First-principles data

We ran r2SCAN on a neutral copper interstitial (Cuᵢ) in cubic MgCr₂Te₄ (Fd3̄m) (28-atom simulation cell) and found that its total magnetization of the cell is 25 μB and its largest local magnetic moment (spin contribution) is 3.414 μB.
We ran LDA on a gallium-for-boron substitution (Ga_B) in hexagonal Ti₂TaB₆ (P6/mmm) (on 1 of 18 sublattice sites) and found that its N(E) within ~0.4 eV of E_F is 0.239 states/eV per atom.
When ZrVS4 (Pc) is calculated with HSE06 (remark: doubtful), the theoretical band gap is 0.3 eV.
When tetragonal TiPt₈ (I4/mmm) is calculated with r²SCAN+SOC, the N(E) within ~0.4 eV of E_F is 0.819 states/eV per atom.